Crystal, Case, Functional, Remark, Result
Ge, "Ti interstitial (Ti_i), +1 charge state, total spin 3/2, roughly tetrahedral (Td) symmetry, at the experimental lattice", DD-PBE0 on HSE06 geometries, -, summed spin population Σρ(Ge) 1.33 electrons; summed spin population Σρ(Ti) 1.67 electrons
monoclinic ZrO2, "O–Ge complex (O_i–Ge_Zr), q = +1, S = 1/2, approximately C1 symmetry", r2SCAN on HSE06 geometries, -, summed spin population Σρ(Ge) -0.01 electrons; summed spin population Σρ(O) 1.01 electrons; summed spin population Σρ(Zr) -0.01 electrons
alpha-quartz GeO2, "Y–Y complex (YGe–YGe), q = -1, S = 1/2, approximately C1 symmetry", PBEsol on HSE06 geometries, this charge is never the stable one, summed spin population Σρ(Ge) -0.02 electrons; summed spin population Σρ(O) 1.01 electrons; summed spin population Σρ(Y) 0.00 electrons